Computed values

With GGA-PBE, we obtain for cubic CaRuO3 in Pm-3m (on the lattice of SrRuO3) a mean nearest-neighbour (NN) spacing of 2.148 Å and a Ca-site bond length averaged over the 12 nearest neighbours of 2.805 Å.
With GGA-PBEsol, we obtain for the Li-Mg-Mn-Pd compound Li2MgMnPd4 in R-3m, rhombohedral (-3.6% biaxial (0001) strain at constant perpendicular cell length) a mean nearest-neighbour (NN) spacing of 2.534 Å, a shortest bond length from Mg to its first coordination sphere of 2.554 Å and a distance from magnesium to the furthest atom in its first coordination sphere of 2.634 Å.
Calculations on Ga4Al3N4As3 in Cm, monoclinic (in the unit cell of Ga4Al3N4P3) with GGA-PBEsol yield a mean nearest-neighbour (NN) spacing of 2.007 Å and an As-site bond length averaged over the 4 nearest neighbours of 2.357 Å.
With r²SCAN, we obtain for the strontium silver bismuth phosphide SrAg2BiP in I4mm, tetragonal (in the unit cell of SrPd2BiP) a mean nearest-neighbour (NN) spacing of 2.685 Å and an Ag-site bond length averaged over the 2 nearest neighbours of 2.477 Å.
Calculations on the magnesium cadmium sulfide MgCdS2 in R3m, rhombohedral (+2% biaxial (0001) strain at constant perpendicular cell length) with GGA-PBEsol yield a mean nearest-neighbour (NN) spacing of 2.495 Å, a shortest bond length from Mg to its first coordination sphere of 2.467 Å and a distance from magnesium to the furthest atom in its first coordination sphere of 2.500 Å.
With GGA-PBEsol, we obtain for a freestanding sheet of SnBiSbTe4 (+1.5% equibiaxial in-plane strain) a mean nearest-neighbour (NN) spacing of 3.074 Å, a z_max − z_min of the atomic positions of 10.92 Å, a shortest bond length from Bi to its first coordination sphere of 3.049 Å and a distance from bismuth to the furthest atom in its first coordination sphere of 3.247 Å.
Calculations on YInSnMoS8 in I-4m2 (on the lattice of YInGeMoS8) with GGA-PBEsol yield a mean nearest-neighbour (NN) spacing of 2.339 Å and a Sn-site bond length averaged over the 4 nearest neighbours of 2.398 Å.
Calculations on RuCoNi2 in Cc (+2.4% uniaxial strain along [100], other dimensions held) with GGA-PBE yield a mean nearest-neighbour (NN) spacing of 2.516 Å, a shortest bond length from Co to its first coordination sphere of 2.502 Å and a distance from cobalt to the furthest atom in its first coordination sphere of 2.655 Å.
With GGA-PBE, we obtain for the Y-Ni-Al compound YNi4Al in P-6m2, hexagonal (+2% biaxial (10-10) strain at constant perpendicular cell length) a mean nearest-neighbour (NN) spacing of 2.529 Å, a shortest bond length from Al to its first coordination sphere of 2.460 Å and a distance from aluminum to the furthest atom in its first coordination sphere of 2.483 Å.
With GGA-PBE, we obtain for the lanthanum yttrium aluminum oxide La2YAlO6 in R-3, rhombohedral (in the unit cell of La2ScAlO6) a mean nearest-neighbour (NN) spacing of 2.010 Å and an Y-site bond length averaged over the 6 nearest neighbours of 2.170 Å.
With GGA-PBEsol, we obtain for ZrGeO4 (zirconium germanate) in R-3m, rhombohedral (in the unit cell of ZrHfO4) a mean nearest-neighbour (NN) spacing of 2.148 Å and a Ge-site bond length averaged over the 8 nearest neighbours of 2.152 Å.
Calculations on beta-CrPO4 in Cmcm (+3% biaxial strain in the (001) plane, other dimensions held) with r²SCAN (remark: not the ground state) yield a mean nearest-neighbour (NN) spacing of 1.611 Å, a shortest bond length from P to its first coordination sphere of 1.509 Å and a distance from phosphorus to the furthest atom in its first coordination sphere of 1.595 Å.
With GGA-PBEsol, we obtain for ScGaN2 in P3m1 (on the lattice of InGaN2) a mean nearest-neighbour (NN) spacing of 2.017 Å and a Sc-site bond length averaged over the 4 nearest neighbours of 2.093 Å.
Calculations on TiSiC2 in R3m (+3.6% uniaxial strain along [0001], other dimensions held) with GGA-PBEsol yield a mean nearest-neighbour (NN) spacing of 1.953 Å, a shortest bond length from Ti to its first coordination sphere of 2.010 Å and a distance from titanium to the furthest atom in its first coordination sphere of 2.136 Å.
Calculations on a freestanding sheet of SnPtSSe3 with r²SCAN yield a mean nearest-neighbour (NN) spacing of 2.504 Å, a z_max − z_min of the atomic positions of 3.093 Å, a lattice parameter a of 3.732 Å, a lattice constant b of 12.89 Å and a Sn-site bond length averaged over the 6 nearest neighbours of 2.665 Å.
With r²SCAN, we obtain for NbSi2C3 in P3m1 (on the lattice of TiSi2C3) a mean nearest-neighbour (NN) spacing of 1.902 Å and a Nb-site bond length averaged over the 4 nearest neighbours of 2.047 Å.
With GGA-PBE, we obtain for a sheet of Ca2ZnCl6 a mean nearest-neighbour (NN) spacing of 2.602 Å, a z_max − z_min of the atomic positions of 2.946 Å, a lattice parameter a of 3.949 Å, a lattice constant b of 20.44 Å and a Ca-site bond length averaged over the 6 nearest neighbours of 2.746 Å.
Calculations on InAlPAs in Pm (+3% uniaxial strain along [010], other dimensions held) with r²SCAN yield a mean nearest-neighbour (NN) spacing of 2.473 Å, a shortest bond length from P to its first coordination sphere of 2.385 Å and a distance from phosphorus to the furthest atom in its first coordination sphere of 2.591 Å.
Calculations on Al3B5P8 in P3m1 (on the lattice of Al3B5As8) with r²SCAN+D3(BJ) yield a mean nearest-neighbour (NN) spacing of 2.101 Å and a P-site bond distance averaged over the first neighbor shell of 2.187 Å.
With GGA-PBE, we obtain for the hafnium zirconium titanium oxide HfZr2TiO8 in Pm, monoclinic (-1.5% biaxial (010) strain at constant perpendicular cell length) a mean nearest-neighbour (NN) spacing of 2.023 Å, a shortest bond length from Zr to its first coordination sphere of 2.059 Å and a distance from zirconium to the furthest atom in its first coordination sphere of 2.312 Å.
Calculations on a freestanding sheet of InSbTe3 (uniaxial strain of +1% parallel to the shortest primitive vector) with GGA-PBE yield a mean nearest-neighbour (NN) spacing of 2.950 Å, a z_max − z_min of the atomic positions of 7.140 Å, a shortest bond length from In to its first coordination sphere of 2.895 Å, a distance from indium to the furthest atom in its first coordination sphere of 3.295 Å and a resulting in-plane strain in the transverse direction of -0.483 %.
With r²SCAN+D3(BJ), we obtain for Ge2Si5C5 in Cm, monoclinic (sheared by +1.12% between the [010] and [100] axes) a mean nearest-neighbour (NN) spacing of 1.828 Å, a shortest bond length from Ge to its first coordination sphere of 1.896 Å and a distance from germanium to the furthest atom in its first coordination sphere of 2.967 Å.
With GGA-PBE, we obtain for Ga2B3N4P in Imm2, orthorhombic (in the unit cell of Al2B3N4P) a mean nearest-neighbour (NN) spacing of 1.755 Å and a Ga-site bond length averaged over the 4 nearest neighbours of 1.896 Å.
Calculations on fcc rhodium with GGA-PBEsol (remark: doubtful) yield a mean nearest-neighbour (NN) spacing of 2.672 Å.